At the SevenNet-0 (machine-learned potential) level, KLi2AcBi2 [P-3m1] shows a lowest zone-centre optic mode frequency (negative when imaginary) of 49.18 cm^-1.
According to r2SCAN, CuHg2GaS4 [I-42m] has a lowest zone-centre optic mode frequency (negative when imaginary) of 37.34 cm^-1.
At the r2SCAN level, Na2HgSnCl6 [R3] shows a lowest zone-centre optic mode frequency (negative when imaginary) of 51.95 cm^-1.
At the rVV10 level, C10H22MnN4O16P4 [P-1] (at 7.5 GPa) shows a lowest zone-centre optic mode frequency (negative when imaginary) of 59.56 cm^-1.
At the PET-MAD-S 1.6 (machine-learned potential) level, BeAg2F4 [I-42m] shows a lowest zone-centre optic mode frequency (negative when imaginary) of -39.39 cm^-1.
According to PET-OMat-S (machine-learned potential), SrGeS2 [P4/mmm] has a lowest zone-centre optic mode frequency (negative when imaginary) of -202.7 cm^-1.
According to PBEsol, RuCo4Al5 [P4/mmm] has a lowest zone-centre optic mode frequency (negative when imaginary) of 99.87 cm^-1.
At the PET-OMat-S (machine-learned potential) level, Ir2Ga5 [C2/c] shows a lowest zone-centre optic mode frequency (negative when imaginary) of 43.88 cm^-1.
According to SevenNet-0 (machine-learned potential), Sr2Au10AlGa [P-4m2] has a lowest zone-centre optic mode frequency (negative when imaginary) of -27.91 cm^-1.
At the PBEsol level, BaNiGe2 [Cmcm] shows a lowest zone-centre optic mode frequency (negative when imaginary) of 74.56 cm^-1.
According to PBEsol, La4PSe3 [I4/mmm] has a lowest zone-centre optic mode frequency (negative when imaginary) of 73.00 cm^-1.
According to PET-OMat-S (machine-learned potential), ZrNb3MoN5 [Imm2] has a lowest zone-centre optic mode frequency (negative when imaginary) of -170.5 cm^-1.
According to PET-OMat-S (machine-learned potential), LuZrSi2 [Amm2] has a lowest zone-centre optic mode frequency (negative when imaginary) of 130.8 cm^-1.
According to PBEsol, Mg2Y3Tl [P-3m1] has a lowest zone-centre optic mode frequency (negative when imaginary) of 57.48 cm^-1.
According to MACE-MPA-0 (machine-learned potential), Ti3Co7 [C2/m] has a lowest zone-centre optic mode frequency (negative when imaginary) of 89.74 cm^-1.
According to PBEsol, CaLiBi [P63/mmc] has a lowest zone-centre optic mode frequency (negative when imaginary) of -70.59 cm^-1.
At the MACE-MPA-0 (machine-learned potential) level, CaMgPH [P63mc] shows a lowest zone-centre optic mode frequency (negative when imaginary) of 109.0 cm^-1.
At the r2SCAN level, CoRh4Ni2Cu [P4mm] (remark: doubtful) shows a lowest zone-centre optic mode frequency (negative when imaginary) of 73.05 cm^-1.
According to PET-MAD-S 1.6 (machine-learned potential), Ta3VC4 [Pm-3m] has a lowest zone-centre optic mode frequency (negative when imaginary) of -26.66 cm^-1.
At the MEAM (force field) level, FePd [R-3m] shows a lowest zone-centre optic mode frequency (negative when imaginary) of 90.82 cm^-1.
At the MACE-MPA-0 (machine-learned potential) level, Zn2SnAs3 [Cm] shows a lowest zone-centre optic mode frequency (negative when imaginary) of 60.22 cm^-1.
At the HSE06 level, Zr4N2O5 [I4cm] shows a lowest zone-centre optic mode frequency (negative when imaginary) of 131.1 cm^-1.
According to PBEsol, CuAl2O4 [P-42m] has a lowest zone-centre optic mode frequency (negative when imaginary) of 134.2 cm^-1.
According to SevenNet-0 (machine-learned potential), CdNiC2O6 [R-3] has a lowest zone-centre optic mode frequency (negative when imaginary) of 119.6 cm^-1.
According to MACE-MPA-0 (machine-learned potential), CrSi2 [P4/mmm] (remark: not the ground state) has a lowest zone-centre optic mode frequency (negative when imaginary) of 175.0 cm^-1.
At the HISS level, HfPdNiAl [F-43m] shows a lowest zone-centre optic mode frequency (negative when imaginary) of 63.87 cm^-1.
According to PBEsol, FrK2AgAu2As2 [C2/m] has a lowest zone-centre optic mode frequency (negative when imaginary) of 42.41 cm^-1, a strong-absorption onset (α = 10 μm⁻¹) of 1.515 eV, a reflectance at 589 nm of 40.66 %, a refractive index at 589 nm of 3.714, an extinction coefficient κ (λ = 589 nm) of 1.678 and a refractive index at 193 nm of 1.435.
According to PBEsol, CdMnSSe [Pmm2] has a lowest zone-centre optic mode frequency (negative when imaginary) of 39.04 cm^-1.
At the PET-OMAD-S (machine-learned potential) level, Cu2SiS2Te [Imm2] shows a lowest zone-centre optic mode frequency (negative when imaginary) of 65.51 cm^-1.
At the PET-OMat-S (machine-learned potential) level, W5Mn3 [P4/mmm] shows a lowest zone-centre optic mode frequency (negative when imaginary) of 58.33 cm^-1.
At the MACE-MPA-0 (machine-learned potential) level, Cu9In2Ge [P4/mmm] shows a lowest zone-centre optic mode frequency (negative when imaginary) of 64.82 cm^-1.
At the PBEsol level, TlGaTe2 [Ama2] shows a lowest zone-centre optic mode frequency (negative when imaginary) of 19.67 cm^-1.